Calculated properties

[DFT-HSE06] tetragonal SrIr2In2(100) surface (space group No. 129), 4.5 Å film (remark: doubtful: it includes the strain energy of another functional's geometry): E_surf = 0.73 J m-2